NbPtSi (Pnma), copper on the platinum site (CuPt), 1 of 8 replaced | DFT-r2SCAN | density of electronic states g(E) within roughly 0.4 eV on either side of the Fermi level: 0.481 states/eV per atom
BaAuSb (P63/mmc), yttrium on the barium site (YBa), 1 of 8 replaced | BEEF-vdW (remark: doubtful) | total spin moment m_s of the cell: 0.392 μ_B | highest spin moment of any atom: 0.092 μ_B
cesium hydride (P63/mmc), (10-10) facet, 7.4 Å thick film | DFT-PBEsol | ionization energy: 2.13 eV
CdHg2SeTe2 (I-4m2), aluminum on the cadmium site (AlCd), 1 of 5 replaced | DFT-r2SCAN (remark: doubtful) | ΔE_sub: 0.22 eV